Calculated properties

Pb2SeI2 (R-3m) | r2SCAN+rVV10 | average electron effective mass 0.32 mₑ
YbHfP$_{2}$ (R-3m) | DFT-r2SCAN | ρλ along the worst axis 35.8 ×10⁻¹⁶ Ω m²
BaPaTaS6 (P-31c) | r2SCAN+rVV10 | average volume of barium atoms by Bader partitioning 28.2 Å3 | average volume of protactinium atoms by Bader partitioning 18.7 Å3 | average volume of tantalum atoms by Bader partitioning 12.0 Å3 | average volume of sulfur atoms by Bader partitioning 32.0 Å3
Pa₃PuN₇ (No. 63) | DFT-r2SCAN | total magnetic moment per atom 0.00 μ_B/atom
C$_{26}$H$_{40}$O$_{2}$ (P-1) | r2SCAN+rVV10 | elastic stiffness C45 2.4 GPa | elastic stiffness C46 -0.3 GPa | elastic stiffness C56 -6.3 GPa
KNaCdO$_{2}$ (C2/c) | DFT-r2SCAN | electron density-of-states effective mass 0.37 mₑ | CB effective density of states at 300 K 5.6e+18 cm^-3 | energy separation to the next conduction band 3.36 eV | effective mass of holes 2.3 mₑ | valence-band density-of-states effective mass 2.3 mₑ | VB effective density of states at 300 K 8.6e+19 cm^-3
Sc$_{3}$In$_{2}$Te$_{6}$ (C2/m) | r2SCAN+rVV10 | elastic stiffness C11 71.9 GPa | elastic stiffness C12 18.7 GPa | elastic stiffness C13 20.9 GPa | elastic stiffness C22 71.9 GPa | elastic stiffness C23 20.9 GPa | elastic stiffness C33 61.2 GPa
V$_{5}$O$_{12}$ (C2) | r2SCAN+U shifted to the HSE06 gap | refractive index n along [010] at λ = 589 nm 2.70 | principal refractive index at 589 nm (axis nearly normal to the ab plane) 2.70 | refractive index at 589 nm in a direction 4° from the a axis 4.19
CuHgCr$_{4}$S$_{8}$ (F-43m) | DFT-r2SCAN | volume 18.3 Å^3/atom
TiBrCl (Pmn2$_{1}$) | r2SCAN+U+rVV10 | formation energy relative to the convex hull 6 meV/atom | density 3.54 g cm⁻³
Sc$_{3}$MgIr$_{8}$ (P3m1) | DFT-r2SCAN | R(450 nm) 61 % | R(550 nm) 65 % | R(633 nm) 63 % | R(650 nm) 62 %
Mn$_{2}$NbO$_{3}$(PO$_{4}$) (Cm) | r2SCAN+U | shear modulus 40.9 GPa | E-modulus 110 GPa | transverse contraction ratio 0.34 | density 4.08 g cm⁻³ | bulk modulus B 107 GPa | universal anisotropy factor A$_{U}$ 1.2
BiAm$_{3}$Sn$_{4}$O$_{14}$ (R-3m) | r2SCAN shifted to the HSE06 gap | photon energy at which the direct absorption coefficient reaches 1 μm⁻¹ 3.12 eV | calculated blueshift of the absorption onset from the bandgap 0.14 eV | photon energy at which the direct absorption coefficient reaches 10 μm⁻¹ 3.25 eV | 589 nm absorption coefficient due to k-conserving transitions 0.00 per μm | maximum theoretical PV efficiency for a 0.5-micrometer-thick absorber (direct absorption only) 3.1 %
LaAlV2O8 (P-3m1) | r2SCAN shifted to the HSE06 gap | RI (long-wavelength limit) 1.98 | ε$_{inf}$ 3.92 | optical constant n at 589 nm 2.03 | zero-frequency electronic birefringence Δn(0) 0.025 | Δn(589 nm) 0.020 | ν$_{d}$ 28
C$_{7}$H$_{6}$Br$_{2}$N$_{4}$Zn (P2$_{1}$/c) | r2SCAN+rVV10 | formation energy relative to the convex hull 234 meV/atom | atomization energy per atom 4.72 eV per atom | density 2.44 g cm⁻³
CsY(SeO4)2 (P-3) | DFT-r2SCAN | nearest-neighbour bond length d(Se–O) 1.62 Å | nearest-neighbour bond length d(Y–O) 2.24 Å | nearest-neighbour bond length d(Cs–O) 3.28 Å